Calculated properties

Cr6ZnAs6Te [#160]; r2SCAN meta-GGA; maximum on-site magnetic moment 3.01 μB; saturation magnetization 0.01 T; magnitude of the spin polarization at the Fermi level 61 %; E(lowest non-FM order) − E(FM) -44.6 meV per magnetic atom
copper iron oxide (CuFeO3) [#148]; r2SCAN+U; maximum on-site magnetic moment 3.82 μB; saturation magnetization 0.72 T
calcium platinum rhodium oxide (Ca2PtRhO6) [#12]; r2SCAN meta-GGA; maximum on-site magnetic moment 0.47 μB; saturation magnetization 0.00 T; E(lowest non-FM order) − E(FM) -10 meV per magnetic atom
barium cobalt orthosilicate [#9]; DFT (PBEsol); maximum on-site magnetic moment 2.28 μB; saturation magnetization 0.00 T; E(lowest non-FM order) − E(FM) -3 meV per magnetic atom